Calculated properties

When PdCo₁₅Mg₁₆Ge₁₆ (space group I4̄2m) is calculated with r2SCAN, the density is 5.70 g/cm³, the energy above competing phases is 12 meV/atom, the cohesive energy is 3.65 eV/atom and the states at Fermi level is 0.50 per eV per atom.
When RuHf₇BaO₁₆ (space group P1) is calculated with r2SCAN, the shear modulus is 81 GPa and the Young's modulus is 212 GPa.
We ran HSE06 on AgGeSiP₃ (space group Cc) and found that its computed least direct gap is 0.88 eV and its computed band gap with spin-orbit coupling is 0.55 eV.
When ordered Hg₀.₈Zn₀.₂S (space group R3m) is calculated with HSE06, the computed least direct gap is 0.70 eV and the computed band gap with spin-orbit coupling is 0.68 eV.
We ran r2SCAN on GaPt₅Mn (space group P4/mmm) and found that its bulk modulus is 196 GPa.
We ran r2SCAN on RuNi₃Sc₄ (space group Im3̄m) (remark: the magnetic order is undecided) and found that its largest atomic moment is 0.10 μB, its magnetisation is 0.00 T, its size of the spin polarisation at Fermi level is 0.00 % and its lead of parallel spins over the best other order is 0.0 meV per magnetic atom.
When Co₂Te₃O₈ (111) (space group C2/c) is calculated with the study of adsorption in HSE06 (starting from r2SCAN's structures), the adsorption energy of CO by HSE06 is -0.50 eV, the adsorption energy of H2O by HSE06 is -0.75 eV and the adsorption energy of CO less that of H2O by HSE06 is 0.25 eV.
When Li2BaSnS4 (space group I-42m) is calculated with r2SCAN, the bulk modulus is 40 GPa.
We ran r2SCAN on YP5 (space group P21/m) and found that its volume is 20.5 Å³/atom.
When In₂AgSbTe₂ (space group I4̄m2) is calculated with r2SCAN+rVV10, the magnetic moment is 0.00 μB/atom.
We ran G0W0@r2SCAN on alpha-Ga₄GeO₈ and found that its computed band gap by G0W0 is 5.08 eV.
When RhSrSi₂ (001) (space group P2₁/m) is calculated with r2SCAN, the work function is 3.16 eV.